Formula & Space group & Theory & Result \\
\hline
dimanganese trioxide (Mn$_{2}$O$_{3}$) & Immm & r2SCAN linear response, mean field & T_N^MFA (linear response) 835 K \\
Gd$_{4}$Ni$_{3}$Os$_{3}$Ga$_{2}$ & C2/m & r²SCAN & largest local moment 7.15 μB; net magnetization 1.64 T; modulus of the electron spin polarization P(E$_{F}$) 10 %; energy of the lowest non-ferromagnetic order relative to the ferromagnetic state 10 meV per magnetic atom \\